Calculated properties

According to PBEsol (partly with r²SCAN force constants) + T-matrix and Boltzmann transport, the Si_i defect in alpha-Ga2O3 (R-3c) (charge +4, no free-carrier scattering, 1e20 defects/cm³, 300 K, relaxation-time approximation) (remark: the same calculation in r2SCAN missed its lab check on dopants that give free carriers; the defect's scattering is probably a little low) has a phonon frequency at 50% cumulative lattice thermal conductivity of 2.1 THz and a mean free path below which phonons carry 50% of the heat of 61 nm.